DFT results

We ran AM05 on rhombohedral HfMg2GeO6 (No. 146) (ordered R3 structure with 23% unlike-atom pairs) (remark: doubtful: it includes the strain energy of another functional's geometry) and found that its energy relative to the R3 order with 46% unlike pairs is 57.88 meV/atom.